Calculated properties

r²SCAN predicts that Sr2RhPdZn in #44 has a unscreened plasma energy of free electrons of 4.23 eV, a least unscreened plasma energy over polarisations of 3.44 eV, a lowest plasmon of 6.79 eV, a plasmonic quality −ε1/ε2 at 633 nm of 0.17, a sunlight absorbed by an opaque piece of 47 % and a daylight through a 10 nm film of 39 %.
r²SCAN gives CeGdS2 in #166 a nearest neighbours (Gd–S) of 2.80 Å and a nearest neighbours (Ce–S) of 2.89 Å.